Compound & Theory & Remark & Result \\
\hline
Ti diffusion along the Σ3 (110) twist grain boundary in bcc Mo & DFT (PBEsol) & the same calculation in r2SCAN missed its lab check & activation energy including any defect formation (along [1-12]) 3.91 eV; activation energy including any defect formation (along [1-1-1]) 3.67 eV; activation energy in the easiest direction minus the bulk's -0.71 eV; activation energy in the easiest direction minus the bulk's, plus the segregation energy -0.56 eV \\
diffusive transport of carbon in the bulk of iridium & RPBE & the same calculation in r2SCAN missed its lab check & activation energy including any defect formation 1.49 eV \\
Al grain boundary diffusion along the Σ9 (221)[1-10] symmetric tilt boundary in fcc Cu & DFT (PBEsol) & the same calculation in r2SCAN missed its lab check & activation energy including any defect formation (along [1-10]) 1.04 eV; activation energy including any defect formation (along [11-4]) 1.04 eV; activation energy in the easiest direction minus the bulk's -0.94 eV; activation energy in the easiest direction minus the bulk's, plus the segregation energy -1.00 eV \\